r2SCAN gives the (1 1 0) facet of WSiO5 (C2/c) (outermost layer Si, subsurface 2 O, from the bulk band edges) an ionization energy of 8.43 eV.
r2SCAN gives the (211) surface of Y3Cu3Sb4 (I-43d) (ending in Sb over Y, from the bulk band edges) an ionization energy of 4.14 eV.
HSE06 predicts that the (1 0 0) facet of NaCdSb (Pnma) (outermost layer Na, subsurface Cd, from the bulk band edges) has an ionization energy of 3.20 eV.
HSE06 gives the (110) surface of Ag2GeSeS2 (Cmc21) (ending in GeSeS over Ag, from the bulk band edges) an ionization energy of 6.21 eV.
r2SCAN+rVV10 predicts that the (0 1 1) facet of SrLaBi2S6 (P2_1/c) (outermost layer S, subsurface S and Bi, from the bulk band edges) has an ionization energy of 5.09 eV.
HSE06 gives the (1 0 3) facet of BaMg2P2 (I4/mmm) (outermost layer Mg, subsurface P, from the bulk band edges) an ionization energy of 4.08 eV.
r2SCAN gives the (1 1 2) facet of MgHgS2 (P-4m2) (outermost layer MgHgS2, subsurface MgHgS2, from the bulk band edges) an ionization energy of 6.24 eV.
HSE06 gives the (11-20) facet of YCo(CN)6 (P6_3/mmc) (outermost layer 2 C, subsurface 2 N and YCoC2N2, from the bulk band edges) an ionization energy of 7.59 eV.
r2SCAN predicts that the (1 0 1) facet of Sr2Sn (Pnma) (outermost layer Sn, subsurface Sr, from the bulk band edges) has an ionization energy of 3.03 eV.
HSE06 gives the (2 1 0) facet of layered antiperovskite Na4OI2 (outermost layer Na4OI2, subsurface Na4OI2, from the bulk band edges) an ionization energy of 5.06 eV.
r2SCAN gives the (0 1 0) facet of Sr3CaSn4O12 (Pm) (outermost layer SrCaO2, subsurface O, from the bulk band edges) an ionization energy of 4.79 eV.
HSE06 gives the (11-20) facet of CdGa4P4S (R3m) (outermost layer CdGa4P4S, subsurface CdGa4P4S, from the bulk band edges) an ionization energy of 5.77 eV.
r2SCAN+rVV10 predicts that the (1 0 2) facet of MgCdZn2Se4 (I-42m) (outermost layer MgCdZn2Se4, subsurface MgCdZn2Se4, from the bulk band edges) has an ionization energy of 6.06 eV.
r2SCAN gives the (2 0 -1) facet of Al4TiO8 (C2/m) (outermost layer O, subsurface Al, from the bulk band edges) an ionization energy of 9.22 eV.
HSE06 predicts that the (1 0 0) facet of SrYScTe4 (P2/m) (outermost layer half a layer of Sc, subsurface Te, from the bulk band edges) has an ionization energy of 4.23 eV.
HSE06 predicts that the (0 1 0) facet of BeGeAsP (Cc) (outermost layer GeAs, subsurface BeP, from the bulk band edges) has an ionization energy of 5.49 eV.
HSE06 predicts that the (010) surface of Y2MgHfO6 (P21/c) (ending in 2 O over YO, from the bulk band edges) has an ionization energy of 7.29 eV.
HSE06 gives the (0 0 1) facet of Si2BP (I-42d) (outermost layer half a layer of BP, subsurface 2 Si, from the bulk band edges) an ionization energy of 5.49 eV.
r2SCAN+rVV10 predicts that the (0 1 0) facet of C26H22Bi2Br6S4 (P-1) (outermost layer Br (out of C2Br), subsurface 2 Br, H, H, C, Bi, Bi, H, H and CHS, from the bulk band edges) has an ionization energy of 5.75 eV.
HSE06 predicts that the (01-18) surface of smithsonite (ZnCO3) (R-3c) (ending in O over ZnCO, from the bulk band edges) has an ionization energy of 8.18 eV.
r2SCAN+rVV10 predicts that the (0 0 1) facet of Bi2Se3 (C2/m) (outermost layer 2 Se, subsurface Bi, from the bulk band edges) has an ionization energy of 5.84 eV.
HSE06 predicts that the (1 0 0) facet of half-Heusler ScPdSb (outermost layer half a layer of Pd, subsurface ScSb, from the bulk band edges) has an ionization energy of 3.81 eV.
HSE06 predicts that the (10-14) surface of ilmenite-type ZnSnO3 (R-3) (ending in O over 2 O, from the bulk band edges) has an ionization energy of 8.64 eV.
HSE06 gives the (10-11) facet of NiPdF6 (R-3) (outermost layer half a layer of Ni, subsurface F, from the bulk band edges) an ionization energy of 10.61 eV.